Calculated properties

r2SCAN+rVV10 gives Nb5S8 in P312 a D_calc of 4.98 g/cm^3, a decomposition energy (negative if stable) of 12 meV atom⁻¹, a cohesive energy Ec of 5.83 eV/atom and a density of states at the Fermi level of 0.28 per eV per atom. r2SCAN+rVV10 gives VNa₃Se₄ in No. 121 a D_calc of 3.01 g/cm^3 and a cohesive energy Ec of 3.39 eV/atom. r2SCAN meta-GGA predicts that ZrSrGeO₅ in No. 15 has a D_calc of 4.87 g/cm^3, a decomposition energy (negative if stable) of -6 meV atom⁻¹ and a cohesive energy Ec of 6.18 eV/atom. r2SCAN meta-GGA gives Al₂GaC in No. 194 a D_calc of 4.22 g/cm^3, a decomposition energy (negative if stable) of 80 meV atom⁻¹, a cohesive energy Ec of 4.46 eV/atom and a density of states at the Fermi level of 0.15 per eV per atom.